{"formula": "gas-phase reaction Mo(NtBu)2(StBu)2 → Mo(NtBu)2(SH)(StBu) + Me2C=CH2", "xc": "r2SCAN-D4//PBE0-D3(BJ)", "remark": "not checked against measurements", "reaction enthalpy at 298 K [kJ/mol]": 80.3}
{"formula": "bare Cu(111)", "case": "reaction MoCl5 → MoCl4* + Cl* at a full inhibitor layer of butylphosphonic acid (bound by BuPO3H2 → PC4H10O3* + ½ H2; 5.4 per nm²), less one molecule per cell,, 1.48 nm² cell, gas at 10 Pa", "xc": "transition-state theory on optB88-vdW//r2SCAN+rVV10", "remark": "not checked against measurements; each molecule is taken to wait as the bound ion; from a constrained structure, not a true saddle; the inhibitors move aside, over an unknown barrier; the reference layer relaxed to a lower form; the top may be a constrained point on the way into the layer; with estimated vibrations", "log10 of the reverse rate constant in s⁻¹ (400 °C)": 5.2}
{"formula": "methanol on the bare GaN(10-10) surface", "case": "coverage 1.01 per nm², reacted: split into CH3O (on Ga) and H (on N), 1 O-H bond opened", "xc": "r2SCAN+rVV10", "remark": "not checked against measurements; other products may be lower", "reactive adsorption energy from the gas (negative if exothermic) [eV]": -2.42}
{"formula": "a-SiOCN containing 11 at.% H (Si40O40N18C10H14 cell)", "case": "one NH3 molecule, at one cell's bottleneck, in a ring of 8 Si, 2 C, 1 N and 5 O atoms, centred 2.22 Å from the nearest atom of the undisturbed glass, closest contact H to N 1.91 Å", "xc": "PBE0-D3(BJ) on r2SCAN+rVV10 geometries", "remark": "not checked against measurements; the glass is a bond-switching model", "barrier to permeation (highest point of the easiest path through the glass, relative to the free gas) [eV]": 0.37, "barrier to diffusion (highest point of the easiest path through the glass, relative to the lowest site) [eV]": 1.27}
{"formula": "amorphous InGaZnO_x (In/Ga/Zn molar ratio 4/1/1)", "case": "O atom (bonded to 2 In and 2 Zn; 2.93 Å from the defect) at an O vacancy holding one H (charge +1; as H on metal; the missing O was bonded to 3 In and 1 Zn; nearest metals In at 2.0 Å, In at 2.2 Å, Zn at 2.3 Å, In at 2.4 Å and Zn at 3.2 Å)", "xc": "r²SCAN", "remark": "such values missed their lab check; a learned potential made the glass; the sign means little, as η is near 1", "quadrupole coupling C_Q of ¹⁷O [MHz]": -2.53, "field-gradient asymmetry η": 0.99}
{"formula": "4H-CSi", "case": "H–O defect pair (H(i)–O(i)), 4H polytype, charge 0, spin 1/2, about C1 symmetry, nucleus: C with 4 Si at 1.83 to 1.87 Å, 1.83 Å from the atom with the most spin", "xc": "HSE06", "remark": "this charge is never the stable one", "principal ¹³C hyperfine value (smallest in size) [MHz]": 33.9, "principal ¹³C hyperfine value (middle in size) [MHz]": 34.3, "principal ¹³C hyperfine value (largest in size) [MHz]": 36.0, "core-polarization part of the isotropic ¹³C hyperfine coupling [MHz]": 1.27}
{"formula": "amorphous InGaZnO_x (In/Ga/Zn molar ratio 5/1/6)", "case": "O atom (bonded to 4 In and 1 Zn at 1.97 to 2.55 Å), defect-free, quenched sample 1", "xc": "r2SCAN with semicore states", "remark": "such values missed their lab check; a learned potential made the glass", "quadrupole coupling C_Q of ¹⁷O [MHz]": -1.73}
{"formula": "amorphous SiO2 with 4.1 OH per nm²", "case": "reaction [C2H3O2]* + Hf(MeCp)2Me(OMe) → Me* + [C2H3O2]Hf(MeCp)2(OMe) (Hf(MeCp)2Me(OMe) = methoxo(methyl)bis(methylcyclopentadienyl)hafnium) at a full inhibitor layer of acetic acid (bound by AcOH + OH* → C2H3O2* + H2O; 3.4 per nm²), 1.45 nm² cell, gas at 10 Pa", "xc": "transition-state theory on r2SCAN+rVV10", "remark": "not checked against measurements; an unconfirmed saddle; one patch of a glass that a learned potential made; the slab has a lower form; with estimated vibrations", "log10 of the prefactor of the reaction from the adsorbed state in s⁻¹ (250 °C)": 11.7, "log10 of the rate constant of the reaction from the adsorbed state in s⁻¹ (250 °C)": -6.0}
{"formula": "gas-phase reaction Si(OCH3)3(CH2CH2CH3) + SiH(OSiH3)3 → Si(OCH3)2(CH2CH2CH3)(Si(OSiH3)3) + CH3OH", "case": "second reactant: a molecular model of a hydride; surface modeled: silica", "xc": "ωB97X-D3(BJ)", "activation entropy at 298 K and 1 bar (from separated reactants, singlet path) [J/(mol K)]": -220.7, "zero-point contribution to the activation enthalpy (from separated reactants, singlet path) [kJ/mol]": 1.7}
{"formula": "amorphous InGaZnO_x (In/Ga/Zn molar ratio 2/1/2)", "case": "In atom (bonded to 5 O; 3.88 Å from the defect) at an O vacancy (charge 0; the missing O was bonded to 1 In, 1 Ga and 2 Zn; nearest metals Zn at 1.6 Å, Ga at 1.8 Å, Zn at 1.8 Å, In at 2.9 Å and Zn at 3.4 Å)", "xc": "r²SCAN", "remark": "such values missed their lab check, which had only other elements; a learned potential made the glass", "quadrupole coupling C_Q of ¹¹⁵In [MHz]": 207, "field-gradient asymmetry η": 0.63}
{"formula": "loss of one H atom from adsorbed SiHCH2CHCH2 to the surface, forming SiCH2CHCH2* and H*, on Si-terminated NiSi2(111)", "xc": "rev-vdW-DF2", "Si-H distance in the transition state (breaking bond) [Å]": 2.00, "magnitude of the transition state's imaginary frequency (rigid slab) [cm-1]": 891, "net Bader charge on the adsorbate in the transition state [e]": -1.11, "zero-point correction to the forward barrier [eV]": -0.10}
{"formula": "a-In-Zn-O (cation ratio In:Zn = 1:3)", "case": "O atom (neighbours Zn at 1.99 Å (which has 5 O), Zn at 2.04 Å (4 O), Zn at 2.08 Å (4 O), In at 2.19 Å (6 O)), defect-free, quenched sample 4, 1 eV broadening, energy scale calibrated to ZnO's measured peak", "xc": "r2SCAN with a full core hole", "remark": "such values missed their lab check; a learned potential made the glass", "onset of the O K-edge absorption (where the cross-section reaches 0.25 Mb) [eV]": 531.58, "centroid of the O K-edge absorption (over 528 to 548 eV) [eV]": 538.58, "peak energy of the O K-edge absorption (1st of 3 peaks) [eV]": 533.4, "peak energy of the O K-edge absorption (2nd of 3 peaks) [eV]": 536.9, "peak energy of the O K-edge absorption (3rd of 3 peaks) [eV]": 545.1}
{"formula": "clean Mo(110)", "case": "reaction Mo(C6H6)2 → C12H11Mo* + H* (by C-H scission) at a full inhibitor layer of (dimethylamino)trimethylsilane (bound by SiMe3(NMe2) → SiC5H14N* + ½ H2; 2.0 per nm²), less one molecule per cell,, 1.54 nm² cell", "xc": "r2SCAN+rVV10", "reacting C-H distance at the transition state [Å]": 1.47, "reacting H-Mo distance at the transition state [Å]": 1.82, "reacting C-Mo distance at the transition state [Å]": 2.29}
{"formula": "t-O2Zr", "case": "F substitutional on O", "xc": "HSE06", "remark": "this method missed its lab check", "highest stable charge [e]": 1, "lowest stable charge [e]": -1}
{"formula": "an isolated pair of neutral Cr and Sb atoms", "case": "lowest electronic state found, classical scattering by the repulsive part of the potential, by centre-of-mass energy", "xc": "scalar-relativistic r2SCAN", "remark": "not checked against measurements", "momentum-transfer cross section (at 100 eV) [Å²]": 4.61, "momentum-transfer cross section (at 300 eV) [Å²]": 2.82, "momentum-transfer cross section (at 1000 eV) [Å²]": 1.46, "momentum-transfer cross section (at 3000 eV) [Å²]": 0.766}
{"formula": "amorphous MoO3 with 4.1 OH per nm² (a model of molybdenum's native oxide)", "case": "tricarbonyl(trimethylenemethane)ruthenium adsorbed on a full inhibitor layer of (dimethylamino)trimethylsilane (bound by SiMe3(NMe2) + H* → SiC3H9* + C2H7N; 2.7 per nm²), 1.46 nm² cell", "xc": "HSE06-D3(BJ)//r2SCAN+rVV10", "remark": "not checked against measurements; one patch of a glass that a learned potential made", "molecular adsorption energy (negative if bound) [eV]": -0.52}
{"formula": "self-trapped holes (a peroxide at charge +2) in amorphous In-Ga-Zn oxide (In:Ga:Zn = 3:1:1)", "case": "on atoms within a few Å of an O site at the top of the valence band, originally bonded to Zn at 1.87 Å, Ga at 1.92 Å, In at 2.03 Å", "xc": "r²SCAN", "remark": "a learned potential made the glass; not checked against measurements, and a related check on crystals missed; a single hole may be bound too weakly; one site in one model", "transition level below conduction band (+1/0) [eV]": 0.84, "transition level above valence band (+1/0) [eV]": 0.11}
{"formula": "the reaction SiOC(CH3)(CHC(CH3)(O))* → acac* + Si* on Ni/Si-terminated NiSi(010) (axes b < a < c)", "case": "acac: acetylacetonate", "xc": "rev-vdW-DF2", "O-Si distance in the transition state (breaking bond) [Å]": 2.52, "magnitude of the transition state's imaginary frequency (rigid slab) [cm-1]": 70, "net Bader charge on the adsorbate in the transition state [e]": -1.36, "zero-point correction to the forward barrier [eV]": -0.04}
{"formula": "low-density a-InGaZnO4 (ρ = 4.75 g/cm³)", "case": "In atom (bonded to 5 O at 2.09 to 2.22 Å) (the higher in coupling of 2 such), defect-free, quenched sample 2", "xc": "r²SCAN", "remark": "such values missed their lab check, which had only other elements; a learned potential made the glass", "quadrupole coupling C_Q of ¹¹⁵In [MHz]": 178, "field-gradient asymmetry η": 0.75}
{"formula": "W", "sg": "Im-3m", "case": "exchange of a solute Pd atom with a neighboring W vacancy, 2.74 Å jump with fractional vector 0.5, 0.5, 0.5", "xc": "r2SCAN + a wind-force scattering model", "remark": "this method missed its lab check; its sign is often wrong in transition metals", "electron-wind coefficient K, the wind's effective charge times the resistivity (negative if pushed along the electron flow) (current along the jump) [μΩ cm]": -258}
{"formula": "surface-hydroxylated (0001) α-Al2O3 (areal density of bridging OH = 15.3 nm⁻²)", "case": "F atom (bonded to C; one of 3 alike) of intact adsorbed CF3COOH, coverage 0.73 per nm²", "xc": "PBEsol ΔSCF on r2SCAN+rVV10 geometries", "remark": "its lab check passed, but had no case like this; partly dissociated, with a bond stretched by over 18%", "core-level F 1s binding energy (from the vacuum level of the adsorbate-free surface, calibrated to one measured line) [eV]": 692.60}
{"formula": "aqueous conversion of [Co(C2H6O7P2)(H2O)4]⁺ (octahedral, singlet, ligand bound by 2 phosphoryl O, protonated at alcohol O and phosphoryl O ×2) to [Co(C2H6O7P2)(H2O)3]⁺ (octahedral, quintet, ligand bound by 1 alcohol O and 2 phosphoryl O, protonated at phosphoryl O ×3)", "case": "balanced by liquid water; ligand, in any protonation state: 1-hydroxyethane-1,1-diphosphonate", "xc": "PBE0-D3(BJ)/SMD//B3LYP-D4 with no outer waters", "remark": "not checked against measurements", "standard Gibbs energy change at 25 °C [kJ/mol]": -23.2}
{"formula": "diffusion of H toward the bulk at the Co/Si-terminated CoSi2(110) surface", "case": "1.2 H atoms/nm², from its most stable site on the surface to that up to 2.15 Å deep", "xc": "RPBE on rescaled rev-vdW-DF2 geometries", "remark": "not checked against measurements", "overall barrier (without zero-point energy) [eV]": 1.07}
{"formula": "the reaction PF* → F* + P* on CoAl(110)", "xc": "non-spin-polarized r2SCAN+rVV10//rev-vdW-DF2 in VASP", "remark": "the same calculation in rev-vdW-DF2 missed its lab check; these minima needn't be the lowest", "forward barrier from the local minimum just before the transition state [eV]": 0.331, "reverse barrier from the local minimum just after the transition state [eV]": 0.774}